Calculated properties

C14H12Br4 in P-1, triclinic, under an applied pressure of 0.5 GPa | HSE06+D3 | calculated band gap 3.3 eV
HfSn2PtSe8 in P2/m, monoclinic | SCAN+rVV10 | calculated band gap 0.5 eV
SnNS3 in R-3, rhombohedral, -1.2% uniaxial strain parallel to [11-20] | HSE06 | calculated band gap 0.0 eV
lead(II) metasilicate in Pmmn, orthorhombic, keeping the PbCO3 lattice | r2SCANh | calculated band gap 4.7 eV
Nb7Mo in I4/mmm, tetragonal | HSEsol | calculated band gap 0.0 eV
HgZn2Te3 in Imm2, orthorhombic | HSE06 | calculated band gap 1.4 eV
Ge4SeTe3 in Pm, monoclinic, under uniaxial strain of +1.6% in the [100] direction, other dimensions fixed | evGW0@r2SCAN | calculated band gap 0.3 eV
Ga4NP2As in Cm, monoclinic, +3% uniaxial strain parallel to [001] | r2SCAN | calculated band gap 0.0 eV
As4GeS8 in F-43m, cubic | PBE0 | calculated band gap 2.2 eV
C6N6O3 in P2_1/c, monoclinic | r2SCAN+D3(BJ) | calculated band gap 4.0 eV
Cu2ZnGeTe4 in Aem2, orthorhombic | HSE12s | calculated band gap 0.0 eV
LuAuSi in P-6m2, hexagonal, under uniaxial strain of +2.25% in the [0001] direction, other dimensions fixed | PBEsol | calculated band gap 0.0 eV
2H-ScCuO2 in P63/mmc | LDA | calculated band gap 2.3 eV; vs expt.: ScCuO2 (phase not stated): optical gap 3.3 eV
Ti3Mo5 in P4/mmm, tetragonal, biaxial ε∥ = +1.2%, (110) plane | HSE03 | calculated band gap 0.0 eV
SrNiCuSi in P6_3mc, hexagonal | HSE06 | calculated band gap 0.0 eV
Mo2WCo3AlGe2 in Pm, monoclinic | HISS | calculated band gap 0.0 eV